First-principles data

Task: estimate the r2SCAN+rVV10 result for the band of the N-C stretch of CH2 bonded to C and N (mixed with the N-C stretch of CH3 bonded to N; skeletal bend at Hf bonded to five N; one mode per cell) at the reacting site after the step N-H* + Hf(NEtMe)4 → N-Hf(NEtMe)3* + HNEtMe on AlN(10-10), with one NH2 on each top Al and one H on each top N (0.9 nm² cell) (remark: noisy force constants; the product may have lower forms).
Answer: Cartesian force constant of the bonded pair projected onto the bond axis 18.6 eV/Å² and relative contribution of the named vibration to the band 27 %